Simulation summary

Task: estimate the HSE06 result for a Ga atom (bonded to 1 H at 1.53 Å and 3 N at 1.95 to 1.98 Å; 0.9 Å into the GaN from the interface at the Ga face (0001) of GaN) in a stack of Al₂SiO₅-covered GaN(0001) (remark: one small model of the interface).
Answer: intrinsic-atomic-orbital (IAO) charge of Ga (ground state) 0.69 e

Q: What does DD-PBE0 on HSE06 geometries give for Cu(Zr) in monoclinic ZrO₂ [P2₁/c] (charge 0, spin 1/2, about C1 symmetry, nucleus: Cu with 4 O at 1.81 to 1.89 Å, part of the defect, 3.07 Å from the atom with the most spin)?
A: The net spin on the atom (in its Voronoi cell) is -0.001 electrons.

Q: What does optB88-vdW//rev-vdW-DF2 give for the reaction cyclo[C(CCH)CCHCHCH]* → cyclo[C(CCH)CCCHCH]* + H* on Ir(211) (remark: not checked against measurements)?
A: The reaction energy (each species adsorbed separately) is 0.35 eV.

Q: What does HSE06 on r2SCAN geometries give for ZnO (P63mc) with Lu on 6.25% of the Zn sites (2.6×10²¹ cm⁻³) (periodic array of neutral dopants, at the undoped r2SCAN lattice, no spin-orbit coupling) (remark: not checked against measurements)?
A: The Fermi level above the conduction band edge (undoped host with as many electrons in jellium) is 1.854 eV.

Q: What does HSE06-D3(BJ)//r2SCAN+rVV10 give for the etch step (*Si)2(*SiCl)CCl + HCl(g) → (*Si)(*SiCl)CHCl + *SiCl (HCl breaking the C-Si back bond; C in place of the reacting Si atom) on Cl/Si(100)-(2×1) with Cl-Si-Si-Cl dimers (simulation cell of 1.18 nm²) (remark: r2SCAN+rVV10 missed its lab check on barriers; a higher saddle may lie on the way)?
A: The activation barrier (from the adsorbed state) is 1.99 eV, the transition-state energy (relative to the separated reactants) is 1.81 eV, the reverse barrier is 2.09 eV and the overall barrier (largest rise from any state to a later one) is 1.99 eV.

Q: What does r2SCAN+rVV10 give for polar orthorhombic Hf₀.₅Zr₀.₅O₂ whose cation sites are 12.5% Y and 6.25% Ce, with 3.12% of the O sites vacant to compensate (fully relaxed, single Hf₁₃Zr₁₃Y₄Ce₂O₆₂ SQS) (remark: not checked against measurements; the polar phase is strongly distorted; a more distorted form of the stress-free polar phase is lower)?
A: The theoretical band gap (counting any defect levels) is 2.34 eV.

Q: What does PBE0-D3(BJ)//ωB97X-D3(BJ) give for the gas-phase dissociative ionization e⁻ + Te(NMe2)(OH) → Te(OH)⁺ + NMe2 + 2 e⁻ (remark: not checked against measurements)?
A: The thermochemical threshold energy at 0 K is 10.48 eV.

Task: estimate the ωB97M-V//ωB97X-D3(BJ) result for CH₂FCHF₂⁺ → CH₂F⁺ + CHF₂ (gas phase) (parent molecule: 1,1,2-trifluoroethane) (remark: not checked against measurements).
Answer: dissociation energy at 0 K 1.59 eV

Task: estimate the RPBE//rev-vdW-DF2 result for the reaction Mo(N(CH3)2)4* → Mo(CH3NCH2)(N(CH3)2)3* + H* on Mo(110) precovered with 9.1 C per nm² (1.75 nm² cell) (remark: the layer has a lower arrangement that the search missed; the surface itself rearranges; counts from the reactant's rearranged layer; may include a further rebuilding of the surface; the clean surface's value is doubtful; the clean surface's cell may differ in width).
Answer: energy of the transition state less that on the clean surface, both relative to the gas -0.38 eV

Task: estimate the LAK on r2SCAN geometries result for an In atom (bonded to 6 O; 2.59 Å from the defect) at interstitial H (charge +1; as a hydroxyl; nearest metals Zn at 2.3 Å, In at 2.6 Å, In at 2.7 Å, In at 2.7 Å and Zn at 3.0 Å) in amorphous In-Ga-Zn oxide (In:Ga:Zn = 5:1:3) (remark: such values missed their lab check, which had only other elements; a learned potential made the glass).
Answer: quadrupole coupling C_Q of ¹¹⁵In 73 MHz

Task: estimate the HSE06 result for substitutional Tc on the Ga site in β-Ga$_{2}$O$_{3}$ [C2/m, No. 12] (on Ga bonded to 4 O at 1.84 Å on average, magnetization 1 μB per cell at charge +3 and 2 μB per cell at charge +2, not the lowest-energy form at charge +2) (remark: such barriers missed their lab check, and real ones can be far lower).
Answer: Marcus capture barrier (electron capture at charge +3) 0.98 eV

Q: What does HSE06 ΔSCF give for an Al atom (bonded to 6 O at 1.84 to 2.25 Å; 3.1 Å into the amorphous Al2O3 from the interface) in a stack of Al₂O₃/In₀.₅Ga₀.₅As(001) with the substrate ending in a cation plane (remark: atoms' shifts narrowly missed their lab check; one small model of the interface; the alloy is an ordered stand-in; the frozen core made Al's shifts 12% off in test molecules)?
A: The core-level Al 2p binding-energy shift (relative to the mean line inside the amorphous Al2O3) is -0.03 eV.

Q: What does HSE06 give for an O vacancy near the interface of Si2N2O on Si(001) (1.8 Å into the amorphous Si2N2O from interface 2, at a site bonded to 2 Si, Fermi level at the VBM of Si, against O2 molecules) (remark: one site in one model; not checked against measurements)?
A: The formation energy (charge +2) is 4.95 eV and the formation energy (charge 0) is 5.55 eV.

Q: What does r²SCAN give for SiGe (F-43m) with a substitutional boron concentration of 1.5×10²¹ cm⁻³ (6.25% of the germanium sublattice) (non-SOC calculation, ordered alloy host at its undoped r2SCAN lattice constants, periodic neutral impurity array) (remark: not checked against measurements)?
A: The Fermi level below the valence band edge (undoped host with as many holes in rigid bands) is 0.451 eV and the density of states at the Fermi level (undoped host with as many holes in rigid bands) is 5.5e+21 per eV per cm³.

Q: What does transition-state theory on ωB97M-V//r2SCAN+rVV10 give for phenylphosphonic acid adsorbed on OH-terminated amorphous SiO₂ (4.1 OH nm⁻²) (10 Pa gas pressure, 1.45 nm² cell) (remark: not checked against measurements; one patch of a glass that a learned potential made; the slab has a lower form)?
A: The log10 of the equilibrium fractional coverage by the intact molecule, ignoring reactions (250 °C) is -0.3.

Q: What does rev-vdW-DF2 give for CHOH adsorbed on Rh(211) precovered with 1.7 hfac per nm² (1.78 nm² cell, hfac: hexafluoroacetylacetonate) (remark: the search may have missed a lower arrangement of the layer)?
A: The net Bader charge on the adsorbate is -0.01 e, the work function change on adsorption is 0.01 eV and the highest harmonic wavenumber of the adsorbate is 3552 cm-1.